optB88-vdW predicts that a 2D slab of FeTaSe$_{4}$ [Cm] (4 layers) (remark: doubtful) has a DOS near E$_{F}$ (about ±0.2 eV) of 0.298 states/eV per atom.

GGA-PBE predicts that the (11-20) surface of LiMnS2 [R-3m] (5.3 Å film) (remark: not the ground state) has a DOS near E$_{F}$ (about ±0.2 eV) of 0.302 states/eV per atom, a spin polarisation near the Fermi level of 97.40 % and a largest local magnetic moment (spin contribution) of 3.841 Bohr magnetons.

GGA-PBEsol predicts that a (001) surface slab of MoPt$_{2}$ (about 12 Å thick, with Ni for the outermost Pt) has a DOS near E$_{F}$ (about ±0.2 eV) of 1.039 states/eV per atom.

GGA-PBE gives the (001) surface plane of Ti$_{2}$NbCN$_{2}$ [Immm] (9.1 Å film) a DOS near E$_{F}$ (about ±0.2 eV) of 0.470 states/eV per atom.